Calculated properties

Zr3Ti3CoS2 (#189) / DFT-LDA / V/N: 15 Å³ per atom
Pd7Ni (#225), V_Pd[0] center (next to 12 Pd), 32-atom cell, Ni-rich / r2SCAN meta-GGA / energy of formation: 1.3 eV
RbLiWO4 (#82), V_Li[0] center, 28-atom cell, from the pure elements / r2SCAN+rVV10 / energy of formation: 6.1 eV
HgZn3S3Se (#160), (11-20) slab, 9.8 Å film / rev-vdW-DF2 / VBM depth below vacuum: 5.9 eV
CaNi2In2 (#12), (010) slab, 6.0 Å film / r2SCAN meta-GGA / density of states N(E) averaged over approximately E_F ± 0.2 eV: 0.650 states/eV per atom
Au8Ag3In2 (Cmmm), neutral Ag-on-In antisite, 26-atom cell / rev-vdW-DF2 / density of states N(E) averaged over approximately E_F ± 0.4 eV: 0.297 states/eV per atom
perovskite SrIrO3 (Pnma), (100) surface, 11.2 Å film / DFT-LDA (remark: doubtful: the cells may differ in a second way, such as a distortion that only some of them made, so their differences needn't come from the stated change) / density of states N(E) averaged over approximately E_F ± 0.2 eV: 0.759 states/eV per atom
La6YS8 (#139), Y_La[0] center, 30-atom cell, from the pure elements / DFT-LDA (remark: doubtful: it includes the strain energy of another functional's geometry) / energy of formation: 0.4 eV
Rh2B, (001) surface slab, about 8 Å thick, with Au for the outermost Rh / optB88-vdW / density of states N(E) averaged over approximately E_F ± 0.2 eV: 0.521 states/eV per atom
InGaAl2O6 (#148), Cd_In center, 1 in 4 / r2SCAN meta-GGA / M_tot per cell: 1 μ_B / maximum local spin moment: 0.117 μ_B
MgYNiCu (#216), (110) slab, 9.2 Å film / DFT-LDA / vacuum work function: 2.7 eV
P2WO8 (P-1) / HSE06 hybrid DFT / theoretical largest spacing between adjacent energy levels near the Fermi level: 3.619 eV / theoretical energy separation between the highest filled and lowest empty states: 3.619 eV